Simulation summary

K4NaCsI6 (space group C2/m, no. 12) / PET-OMAD-S+D3(BJ) (machine-learned potential) / bulk elastic modulus: 14 GPa